{"compound": "calcite-type ScBO3", "space_group": "R-3c", "method": "DD-RSH-CAM", "computed difference between the lowest direct and fundamental band gaps (E_dir − Eg) in DD-RSH-CAM [eV]": 0.03}
{"compound": "magnesium oxide (MgO)", "method": "DD-RSH-CAM", "computed difference between the lowest direct and fundamental band gaps (E_dir − Eg) in DD-RSH-CAM [eV]": 0.00}
{"compound": "Al2 Ga1 N3", "space_group": "P61, No. 169", "method": "DD-RSH-CAM with spin-orbit coupling", "computed difference between the lowest direct and fundamental band gaps (E_dir − Eg) in DD-RSH-CAM [eV]": 0.00}
{"compound": "Ba2 Ga1 O6 Sb1", "space_group": "Fm-3m, No. 225", "method": "DD-RSH-CAM with spin-orbit coupling", "computed difference between the lowest direct and fundamental band gaps (E_dir − Eg) in DD-RSH-CAM [eV]": 0.00}
{"compound": "LiPtRhO4", "space_group": "Imma", "method": "DD-RSH-CAM with spin-orbit coupling", "computed difference between the lowest direct and fundamental band gaps (E_dir − Eg) in DD-RSH-CAM [eV]": 0.00}
{"compound": "S6 Sb1 Si2 Tl1", "space_group": "C2/c, No. 15", "method": "DD-RSH-CAM with spin-orbit coupling", "computed difference between the lowest direct and fundamental band gaps (E_dir − Eg) in DD-RSH-CAM [eV]": 0.04}
{"compound": "Cd4 Mg1 O5", "space_group": "I4/m, No. 87", "method": "DD-RSH-CAM with spin-orbit coupling", "computed difference between the lowest direct and fundamental band gaps (E_dir − Eg) in DD-RSH-CAM [eV]": 1.23}
{"compound": "Na3SrTaO5", "space_group": "P-1", "method": "DD-RSH-CAM with spin-orbit coupling", "computed difference between the lowest direct and fundamental band gaps (E_dir − Eg) in DD-RSH-CAM [eV]": 0.00}
{"compound": "NaAlS2", "space_group": "I-42d", "method": "DD-RSH-CAM", "computed difference between the lowest direct and fundamental band gaps (E_dir − Eg) in DD-RSH-CAM [eV]": 0.00}
{"compound": "Al2 Be1 Ga1 Ge1 N5", "space_group": "C2221, No. 20", "method": "DD-RSH-CAM with spin-orbit coupling", "computed difference between the lowest direct and fundamental band gaps (E_dir − Eg) in DD-RSH-CAM [eV]": 0.00}
{"compound": "O3 Sr1", "space_group": "Aea2, No. 41", "method": "DD-RSH-CAM with spin-orbit coupling", "computed difference between the lowest direct and fundamental band gaps (E_dir − Eg) in DD-RSH-CAM [eV]": 0.00}
{"compound": "O6 Sc1 Ta1 Yb2", "space_group": "P-1, No. 2", "method": "DD-RSH-CAM with spin-orbit coupling", "computed difference between the lowest direct and fundamental band gaps (E_dir − Eg) in DD-RSH-CAM [eV]": 0.02}
{"compound": "F6 Ni1 Zn1", "space_group": "R-3, No. 148", "method": "DD-RSH-CAM with spin-orbit coupling", "computed difference between the lowest direct and fundamental band gaps (E_dir − Eg) in DD-RSH-CAM [eV]": 0.09}
{"compound": "silver bismuth sulfide (AgBiS2)", "space_group": "Fd-3m, No. 227", "method": "DD-RSH-CAM with spin-orbit coupling", "computed difference between the lowest direct and fundamental band gaps (E_dir − Eg) in DD-RSH-CAM [eV]": 0.76}
{"compound": "stannous fluoride (SnF2)", "space_group": "Pbcn, No. 60", "method": "DD-RSH-CAM with spin-orbit coupling", "computed difference between the lowest direct and fundamental band gaps (E_dir − Eg) in DD-RSH-CAM [eV]": 0.00}
{"compound": "Al2 O6 Sr1 Th1", "space_group": "Cmcm, No. 63", "method": "DD-RSH-CAM with spin-orbit coupling", "computed difference between the lowest direct and fundamental band gaps (E_dir − Eg) in DD-RSH-CAM [eV]": 0.00}
{"compound": "Al2 Ge1 Li2 Te6", "space_group": "C2, No. 5", "method": "DD-RSH-CAM with spin-orbit coupling", "computed difference between the lowest direct and fundamental band gaps (E_dir − Eg) in DD-RSH-CAM [eV]": 0.31}
{"compound": "Al1 Ga3 Li4 N8 Sr4", "space_group": "P1, No. 1", "method": "DD-RSH-CAM with spin-orbit coupling", "computed difference between the lowest direct and fundamental band gaps (E_dir − Eg) in DD-RSH-CAM [eV]": 0.00}
{"compound": "ZnSc2Se4", "space_group": "Fd-3m", "method": "DD-RSH-CAM with spin-orbit coupling", "computed difference between the lowest direct and fundamental band gaps (E_dir − Eg) in DD-RSH-CAM [eV]": 0.00}
{"compound": "As6 Be1 Si3 Zn2", "space_group": "I-42d, No. 122", "method": "DD-RSH-CAM with spin-orbit coupling", "computed difference between the lowest direct and fundamental band gaps (E_dir − Eg) in DD-RSH-CAM [eV]": 0.00}
{"compound": "beryllium tungstate (BeWO4)", "space_group": "F-43m, No. 216", "method": "DD-RSH-CAM with spin-orbit coupling", "computed difference between the lowest direct and fundamental band gaps (E_dir − Eg) in DD-RSH-CAM [eV]": 0.31}
{"compound": "Ba2 Ca1 H6", "space_group": "Fm-3m, No. 225", "method": "DD-RSH-CAM with spin-orbit coupling", "computed difference between the lowest direct and fundamental band gaps (E_dir − Eg) in DD-RSH-CAM [eV]": 0.07}
{"compound": "As4 Cd1 Hg1 Si2", "space_group": "P2221, No. 17", "method": "DD-RSH-CAM with spin-orbit coupling", "computed difference between the lowest direct and fundamental band gaps (E_dir − Eg) in DD-RSH-CAM [eV]": 0.00}
{"compound": "Al4 Cd1 P4 Se1", "space_group": "R3m, No. 160", "method": "DD-RSH-CAM with spin-orbit coupling", "computed difference between the lowest direct and fundamental band gaps (E_dir − Eg) in DD-RSH-CAM [eV]": 0.83}
{"compound": "Ra1 S4 W1", "space_group": "P4/nbm, No. 125", "method": "DD-RSH-CAM with spin-orbit coupling", "computed difference between the lowest direct and fundamental band gaps (E_dir − Eg) in DD-RSH-CAM [eV]": 0.31}
{"compound": "copper aluminum ditelluride (CuAlTe2)", "space_group": "P-4m2, No. 115", "method": "DD-RSH-CAM with spin-orbit coupling", "computed difference between the lowest direct and fundamental band gaps (E_dir − Eg) in DD-RSH-CAM [eV]": 0.02}
{"compound": "Cu4PSe4I", "space_group": "I-4", "method": "DD-RSH-CAM with spin-orbit coupling", "computed difference between the lowest direct and fundamental band gaps (E_dir − Eg) in DD-RSH-CAM [eV]": 0.00}
{"compound": "Ti2RuIr2Ge2", "space_group": "I-42d", "method": "DD-RSH-CAM with spin-orbit coupling", "computed difference between the lowest direct and fundamental band gaps (E_dir − Eg) in DD-RSH-CAM [eV]": 0.00}
{"compound": "chalcopyrite cadmium germanium phosphide", "method": "DD-RSH-CAM with spin-orbit coupling", "computed difference between the lowest direct and fundamental band gaps (E_dir − Eg) in DD-RSH-CAM [eV]": 0.00}
{"compound": "Be4 O7 Zn3", "space_group": "Cmc21, No. 36", "method": "DD-RSH-CAM with spin-orbit coupling", "computed difference between the lowest direct and fundamental band gaps (E_dir − Eg) in DD-RSH-CAM [eV]": 0.00}
{"compound": "Ba1 Cs2 H6 Sr1", "space_group": "P21/c, No. 14", "method": "DD-RSH-CAM with spin-orbit coupling", "computed difference between the lowest direct and fundamental band gaps (E_dir − Eg) in DD-RSH-CAM [eV]": 0.00}
{"compound": "LiSiON", "space_group": "Pca21", "method": "DD-RSH-CAM", "computed difference between the lowest direct and fundamental band gaps (E_dir − Eg) in DD-RSH-CAM [eV]": 0.00}